First-principles data

Compound; Symmetry; Case; Functional; non-dissociative NH3 adsorption energy with the r2SCAN functional [eV]
orthorhombic tantalum tungsten boride (TaW3B4); Imm2, No. 44; (001) slab; r2SCAN; -1.22